Computed values

Compound; Space group; Case; Method; Enthalpy of formation [eV atom⁻¹]
GeSb4Se7; P-3m1; -; vdW-DF-cx; -0.26
orthorhombic Ir2InB2; Cmmm, orthorhombic; -; DFT (r2SCAN); 0.11
TaO(PO4); P212121; no spin; r2SCAN+U+rVV10; -2.87
orthorhombic CaCoRu2B2; Cmmm, orthorhombic; -; DFT (r2SCAN); -0.29